Calculated properties

amorphous phase of InGaZnO4 (270 K/ps quench), O atom (bonded to 4 In; 3.25 Å from the defect) at interstitial H (charge -1; as a hydroxyl; nearest metals Zn at 2.6 Å, In at 2.7 Å, In at 2.7 Å, In at 2.7 Å and In at 2.9 Å) by LAK on r2SCAN geometries (remark: such values missed their lab check; a learned potential made the glass; it may ionize in a larger cell; metals trap two of the electrons, and in HSE06 such forms are almost never as stable as charge +1; the sign means little, as η is near 1) => oxygen-17 quadrupolar coupling C_Q -3.29 MHz
polar orthorhombic zirconia, substitutional As on the O site (As_O), on the 4a site with 3 Zr + 1 O neighbours at a mean 2.23 Å, with the pure elements as reservoirs by HSE06 (remark: an unsure finite-size correction; not checked against measurements) => defect formation energy at the valence band maximum (q = +5) -4.59 eV
bare W(110) against amorphous Si3N4 having 4.3 NH2 and 4.3 NH sites per nm², initial uptake of trichloro(cyclopentadienyl)hafnium with no inhibitor, precursor at 10 Pa by transition-state theory on r2SCAN+rVV10 (no better than guessing on published processes) (remark: this method missed its lab check on sticking probabilities; first steps on ideal surfaces, not a film's selectivity; one patch of a glass that a learned potential made; the slab has a lower form; this approach missed its lab check on selectivity; uptake on W(110) may be too high) => log10 of the uptake selectivity for W(110) over Si3N4 (ratio of rates) at 150 °C 0.8, log10 of the uptake selectivity for W(110) over Si3N4 (ratio of rates) at 250 °C 1.7, log10 of the uptake selectivity for W(110) over Si3N4 (ratio of rates) at 350 °C 2.5
diamond cubic silicon (No. 227), Cu interstitial (Cu_i), net spin 0 μB at charge +1 and 1 μB at charge 0 by r²SCAN (remark: depends on the cell's size; such barriers missed their lab check, and real ones can be far lower) => classical activation energy for electron capture at charge +1, from the CC diagram 0.55 eV, non-radiative electron-capture barrier by Marcus theory, starting from charge state +1 0.38 eV
amorphous In-Ga-Zn oxide (In:Ga:Zn = 1:1:2), O atom (bonded to 1 Ga and 3 Zn; 3.28 Å from the defect) at interstitial H (charge -1; as H on metal; nearest metals Zn at 1.5 Å, In at 2.0 Å, In at 3.3 Å, Zn at 3.6 Å and In at 3.7 Å) by HSE06 on r2SCAN geometries (remark: such values missed their lab check; a learned potential made the glass; usually not the lowest form at this charge; includes a lasting rearrangement of the glass) => oxygen-17 quadrupolar coupling C_Q 1.75 MHz
Al3Sc (Pm-3m), Ru on Al's site by optB86b-vdW on r2SCAN geometries (remark: not checked against measurements) => dissolution energy of Ru with elemental bulk Ru and Al as reference states -0.39 eV
a-ZrO2/a-Al2O3 interface with a nearby oxygen vacancy, 5.4 Å into the amorphous ZrO2 from interface 1, at a site bonded to 3 Zr by HSE06 (remark: one site in one model; this method missed its lab check) => 91Zr isotropic hyperfine interaction at the main spin-bearing atom, charge state +1 -91.9 MHz
SiClI3(ads) → SiI3(ads) + Cl(ads) on Si-terminated tetragonal WSi2(112) by optB88-vdW//rev-vdW-DF2 (remark: the same calculation in rev-vdW-DF2 missed its lab check) => transition-state energy relative to the gas-phase reactant -0.94 eV
formation of the NH2CH2CH2NH⁺/H⁻ ion pair (cation rearranged) in electron collisions with free H2NCH2CH2NH2 molecules, parent molecule: ethylenediamine by CCSD(T)//ωB97X-D3(BJ) (remark: not checked against measurements) => 0 K thermochemical limit for the reaction 8.56 eV
N on O's site in amorphous In-Ga-Zn oxide (In:Ga:Zn = 2:1:3), at an O site originally bonded to Zn at 1.98 Å, Zn at 2.08 Å, In at 2.17 Å, In at 2.22 Å by HSE06 (relaxed in HSE06) (remark: a learned potential made the glass; not checked against measurements, and a related check on crystals missed; one site in one model) => reaction energy ΔE for V_O (charge 0) + ½N2 → filled site (charge -1) with E_F at the conduction band minimum (negative if favourable) 0.26 eV, reaction energy ΔE for V_O (charge +2) + ½N2 → filled site (charge -1) with E_F at the conduction band minimum (negative if favourable) 0.54 eV
β-Si3N4(0001) slab terminated by 6.0 NH2 and 6.0 NH per square nanometer of surface, surface N atom (bonded to H and Si, and to Ru of the adsorbate; accepting an H bond from N; level with the adsorbate-free surface's top heavy atom) beside the adsorbed product of the step N-H* + Ru(EtCp)2 → N-Ru(EtCp)* + EtCpH, coverage 0.67 per nm² by r2SCAN on r2SCAN+rVV10 geometries (remark: the product may have lower forms) => ground-state q_Bader(N) -1.60 e, final-state Bader charge of N, including the core-hole charge -1.39 e
amorphous 1:2:1 indium-gallium-zinc oxide, Ga atom (neighbours O at 1.79, 1.83, 1.88 and 1.90 Å; nearest metal In at 2.91 Å), defect-free, quenched sample 3 by r²SCAN (remark: not checked against measurements; a learned potential made the glass) => ΔE_B(Ga 1s, initial state) with respect to the pristine-film Ga average 0.00 eV
W_Rh in Rh(100) (site depth 3.7 Å) by rev-vdW-DF2 => signed vertical distance of W above the clean slab's top atoms -3.73 Å, W off-centering distance 0.00 Å, shortest W–Rh distance 2.68 Å, Bader charge on W 1.04 e, greatest distance moved by a host atom 0.06 Å
a-HfO2 with an OH site density of 6.7 sites/nm², reaction [C4H9S]* + HfCp2Cl2 → Cl* + [C4H9S]Hf(C5H5)2Cl (HfCp2Cl2 = dichlorobis(cyclopentadienyl)hafnium) at a full inhibitor layer of butanethiol (bound by BuSH + OH* → C4H9S* + H2O; 3.3 per nm²), less one molecule per cell,, 1.19 nm² cell, gas at 10 Pa by transition-state theory on rev-vdW-DF2//r2SCAN+rVV10 (remark: not checked against measurements; from a constrained structure, not a true saddle; in the adsorbed product the ligand only bridges to the surface; one patch of a glass that a learned potential made; the constraint may raise the top; the products lie above the transition state; with estimated vibrations) => common logarithm of the net per-site reaction rate in s⁻¹ at 150 °C, competition from other reactions ignored -4.5, common logarithm of the net per-site reaction rate in s⁻¹ at 250 °C, competition from other reactions ignored -3.7, common logarithm of the net per-site reaction rate in s⁻¹ at 350 °C, competition from other reactions ignored -3.2
reaction TiBr4(g) + 7/2 [AlH(CH3)2]2(g) → TiAl2(s) + 4 Al(CH3)2Br(g) + AlH2(CH3)(g) + 5 CH4(g) by ωB97M(2) with measured sublimation enthalpies and rev-vdW-DF2's formation energy of the solid (remark: the same calculation in ωB97M-V missed its lab check) => ΔH_298K for the reaction -1.66 eV
Ar + Ca system (two neutral atoms in free space), lowest electronic state found, spin-unrestricted by scalar-relativistic r2SCAN => expectation value of S² at a separation of 0.5 Å 1.59, expectation value of S² at a separation of 0.6 Å 6.01, expectation value of S² at a separation of 0.7 Å 0.78, expectation value of S² at a separation of 0.8 Å 6.00, expectation value of S² at a separation of 0.9 Å 6.00, expectation value of S² at a separation of 1 Å 2.40
elementary step cyclo[C(CC)CHCHCHCHCH]* + O* -> cyclo[C(CC)CCHCHCHCH]* + OH* on the Ru(10-15) surface by harmonic transition-state theory on optB88-vdW//rev-vdW-DF2 (remark: the same calculation in rev-vdW-DF2 missed its lab check on barriers) => lg(k_f/s⁻¹) at 200 °C, site-normalised, unit coverages -1.8, lg(k_f/s⁻¹) at 300 °C, site-normalised, unit coverages 0.8, lg(k_f/s⁻¹) at 400 °C, site-normalised, unit coverages 2.6, log₁₀(k_−1/s⁻¹), reverse step, per site with θ = 1 for each reacting adsorbate, T = 300 °C 4.3
wurtzite gallium nitride, N-on-Ga antisite defect (N_Ga), charge +2, atom: Ga with 3 N at 1.88 to 1.91 Å, 3.7 Å from the defect by HSE06 ΔSCF on r2SCAN geometries (remark: such values missed their lab check, which had only other elements) => Ga 2p binding energy shift with respect to the pristine bulk 1.52 eV
amorphous MoO3 with an OH density of 4.1 nm⁻², as a model of native Mo oxide, MoO2Cl2 adsorbed, 1.46 nm² cell, gas at 10 Pa by transition-state theory on rev-vdW-DF2//r2SCAN+rVV10 (remark: not checked against measurements; one patch of a glass that a learned potential made) => log10 θ_mol,eq (fractional, non-reactive) at 250 °C -7.2
GeH2(SiH3)-SiH3 + 2 HF reaction (aqueous, Ge-Si cleavage, SiGe cluster model), 3 further explicit waters, etchant at 1 mol/L, its parts already together, direct path with no adduct by PBE0-D3(BJ)/SMD//B3LYP-D4 (remark: this method missed its lab check; the change with temperature is unreliable; ωB97M-V's barriers for Ge and SiGe are far above those from measured etch rates) => base-10 logarithm of the per-bond Eyring rate in s⁻¹ at 80 °C and a pre-associated etchant concentration of 1 mol L⁻¹ -15.3
F-terminated β-Ga2O3(010) (11.6 F/nm²), ligand transfer F* + Al(C2H5)3 → C2H5* + AlF(C2H5)2, which hands C2H5 to a top Ga atom (originally bonded to 3 F and 2 O), 1.37 nm² cell by RPBE//r2SCAN+rVV10 (remark: r2SCAN+rVV10 missed its lab check on barriers; the saddle may be that of another motion; the surface is metastable, as it has a lower form) => transition-state energy relative to the separated reactants -0.97 eV, reverse activation barrier relative to the adsorbed products 0.49 eV, highest overall barrier between any state and a later state, with the desorption step counted 0.15 eV
C14 MoBe2 (No. 194), r2SCAN structure by LAK => ballistic-limit conductance per cross-sectional area, current crossing the (0001) plane 0.557 ×10¹⁵ S/m², ballistic-limit conductance per cross-sectional area, current crossing the (10-10) plane 0.408 ×10¹⁵ S/m², ballistic-limit conductance per cross-sectional area, current crossing the (11-20) plane 0.420 ×10¹⁵ S/m², ballistic-limit conductance per cross-sectional area, current crossing the (10-11) plane 0.451 ×10¹⁵ S/m²
reaction CuI* → Cu* + I* on Al-terminated θ-CuAl2(001) precovered with 10.9 Al per nm², 1.46 nm² cell by r2SCAN+rVV10//rev-vdW-DF2 (remark: the same calculation in rev-vdW-DF2 missed its lab check on clean surfaces' barriers; the saddle has no imaginary mode on a rigid slab) => reverse activation barrier from the separately adsorbed products 0.60 eV, transition-state energy relative to the gas-phase reactant -4.02 eV, transition-state energy relative to that on the clean surface, both referenced to the gas phase -0.63 eV
clean Cu(111) surface, tetraisopropoxohafnium adsorbed, 1.48 nm² cell by r2SCAN+rVV10 => shortest oxygen–copper distance, from the molecule to the surface 2.12 Å, shortest hafnium–copper distance, from the molecule to the surface 3.16 Å, percentage elongation of the most stretched Hf-O bond of the adsorbate 4 %, net molecular charge in the adsorbed state (Bader partitioning) -0.06 e